formula; case; functional; remark; minimum activation energy for a single vacancy jump, charge state +2 [eV]
an O vacancy in amorphous InGaZnO4 of low density (4.75 g/cm³); mean over sites; HSE06 (relaxed in HSE06); "a learned potential made the glass; not checked against measurements"; 0.75